Calculated properties

formula, system, functional, remark, TS distance between the H and O atoms that become bonded [Å], TS distance between the H and C atoms that become bonded [Å], TS distance between the Co and O atoms that become bonded [Å], TS bond length of the shorter of the two O–H bonds that are cleaved [Å], TS bond length of the longer of the two O–H bonds that are cleaved [Å], "TS bond length r(Co–C), shortest of 5 bonds broken in the reaction [Å]"
hydroxylated α-cristobalite SiO2(101) with 4.9 single silanols per nm², "reaction O-Co(C5H5)* + H2O + H2O → O-Co(OH)* + CpH + H2O (co-reactant's ligand exchange; following O-H* + CoCp2 → O-Co(C5H5)* + CpH; the grafted Co is bonded to one O and one OH of the surface), lateral cell area of 1.63 nm²", r2SCAN+rVV10, the reference surface isn't in its lowest form; the reference surface relaxed to a lower form, 0.99, 1.40, 1.88, 1.36, 1.76, 2.05